Simulation summary

| formula | system | theory | remark | total energy difference with respect to the wurtzite phase [meV per formula unit] |
|---|---|---|---|---|
| NaCl-type GaN with 4.17% Be and 4.17% Sn substitution on the cation sublattice | stress-free, one quasi-random Ga44Be2Sn2N48 cell | DFT-LDA | the same calculation in r2SCAN+rVV10 missed its lab check | 844.9 |
| layered hexagonal (held flat) GaN with Be on 4.17% of the cation sites and Hf on 4.17% of the cation sites | stress-free, one quasi-random Ga44Be2Hf2N48 cell | r²SCAN+rVV10 | not checked against measurements | 431.5 |
| NaCl-type AlN with 2.08% Li and 4.17% Ti substitution on the cation sublattice | stress-free, one quasi-random Al45Ti2LiN48 cell | r²SCAN+rVV10 | this method missed its lab check | 248.0 |
| AlN with dual cation substitution by Zn (16.7%) and Ge (16.7%) in the layered-hexagonal (h-BN-type) phase, layers held planar | stress-free, one quasi-random Al32Zn8Ge8N48 cell | GGA-PBEsol | not checked against measurements | 299.0 |